Compound & Theory & Remark & Result \\
\hline
melt-quenched amorphous YZrO$_{x}$ (Y:Zr = 56:44) & r2SCAN+rVV10 & a learned potential made the glass & density 5.274 g/cc; tensile modulus 119.368 GPa; average cation coordination 6.431; bond length averaged over all bonds 2.228 Å; formation energy -3.762 eV atom⁻¹ \\
melt-quenched amorphous Ga–Si–Sb–Te (27 at.% Ga, 19 at.% Si, 8 at.% Sb and 46 at.% Te) & r2SCAN+rVV10 & a learned potential made the glass & density 5.01 g/cc \\
amorphous Al47Si46La7 oxide & a learned potential & - & density 2.790 g/cc; atomic number density 72.810 atoms/nm³; mean coordination of the cations 4.336 \\
melt-quenched amorphous tin zinc indium oxide (Sn$_{0.39}$Zn$_{0.31}$In$_{0.3}$O$_{1.54}$) & r2SCAN+rVV10 & a learned potential made the glass & density 6.564 g/cc; tensile modulus 118.761 GPa; average cation coordination 5.414; bond length averaged over all bonds 2.081 Å; formation energy -1.729 eV atom⁻¹ \\
amorphous Hf63Al23Zr14 oxide & r2SCAN+rVV10 & a learned potential made the glass & density 7.734 g/cc; tensile modulus 148.798 GPa; average cation coordination 6.000; bond length averaged over all bonds 2.056 Å; formation energy -3.608 eV atom⁻¹ \\
melt-quenched amorphous Ge–Si–Te–Se (29 at.% Ge, 21 at.% Si, 42 at.% Te and 8 at.% Se) & r2SCAN+rVV10 & a learned potential made the glass & density 4.65 g/cc \\
melt-quenched amorphous SnInSiO$_{x}$ (Sn:In:Si = 40:36:24) & r2SCAN+rVV10 & a learned potential made the glass & density 5.71 g/cc \\
amorphous Hf72Al28 oxide & r2SCAN+rVV10 & a learned potential made the glass & density 8.18 g/cc \\
a-Fe–Co–Cr–B (39 at.% Fe, 31 at.% Co, 10 at.% Cr and 20 at.% B) & r²SCAN & a learned potential made the glass & density 7.58 g/cc \\
amorphous Si44Al34Mg22 oxide & a learned potential & - & density 2.582 g/cc; atomic number density 77.111 atoms/nm³; mean coordination of the cations 4.272 \\
melt-quenched amorphous Si-Al-O-N (cation ratio Si:Al = 64:36, N/(N+O) = 0.27) & a learned potential & - & density 2.674 g/cc; atomic number density 79.903 atoms/nm³; mean coordination of the cations 4.093 \\
amorphous Fe68Si17B15 & r²SCAN & a learned potential made the glass & density 6.795 g/cc; mean coordination number 11.92; bond length averaged over all bonds 2.483 Å; formation energy -0.050 eV atom⁻¹ \\
melt-quenched amorphous Al-Hf-O-N (cation ratio Al:Hf = 55:45, N/(N+O) = 0.42) & r2SCAN+rVV10 & a learned potential made the glass & density 6.73 g/cc \\
melt-quenched amorphous Ge–Sb–Se (7 at.% Ge, 10 at.% Sb and 83 at.% Se) & r2SCAN+rVV10 & a learned potential made the glass & density 4.478 g/cc; tensile modulus 13.931 GPa; mean coordination number 2.253; bond length averaged over all bonds 2.444 Å; formation energy -0.027 eV atom⁻¹ \\
amorphous Ge10Se80Te10 & r2SCAN+rVV10 & a learned potential made the glass & density 4.34 g/cc \\
melt-quenched amorphous In–Ga–Ge–Te (17 at.% In, 14 at.% Ga, 17 at.% Ge and 52 at.% Te) & r2SCAN+rVV10 & a learned potential made the glass & density 5.572 g/cc; tensile modulus 29.245 GPa; mean coordination number 3.177; bond length averaged over all bonds 2.748 Å; formation energy -0.186 eV atom⁻¹ \\
amorphous Si69Zn31 oxide & r2SCAN+rVV10 & a learned potential made the glass & density 2.94 g/cc \\
melt-quenched amorphous silicon titanium oxide (Ti/(Si+Ti) = 0.25) & r2SCAN+rVV10 & a learned potential made the glass & density 2.44 g/cc \\
amorphous Ge45Sb11Se29Te15 & r2SCAN+rVV10 & a learned potential made the glass & density 5.222 g/cc; tensile modulus 34.095 GPa; mean coordination number 3.047; bond length averaged over all bonds 2.585 Å; formation energy -0.032 eV atom⁻¹ \\
melt-quenched amorphous HfNbZrTaO$_{x}$ (Hf:Nb:Zr:Ta = 44:30:16:10) & r2SCAN+rVV10 & a learned potential made the glass & density 7.090 g/cc; tensile modulus 123.063 GPa; average cation coordination 6.208; bond length averaged over all bonds 2.061 Å; formation energy -3.362 eV atom⁻¹ \\
a-Co–Cr–Hf (65 at.% Co, 23 at.% Cr and 12 at.% Hf) & r²SCAN & a learned potential made the glass & density 9.40 g/cc \\
melt-quenched amorphous AlTiHfO$_{x}$ (Al:Ti:Hf = 61:24:15) & r2SCAN+rVV10 & a learned potential made the glass & density 4.619 g/cc; tensile modulus 148.111 GPa; average cation coordination 5.205; bond length averaged over all bonds 1.906 Å; formation energy -3.319 eV atom⁻¹ \\
a-Fe–Cu–B (72 at.% Fe, 5 at.% Cu and 23 at.% B) & r²SCAN & a learned potential made the glass & density 7.35 g/cc \\
melt-quenched amorphous silicon zirconium oxide (Si$_{0.93}$Zr$_{0.07}$O$_{2}$) & r2SCAN+rVV10 & a learned potential made the glass & density 2.41 g/cc \\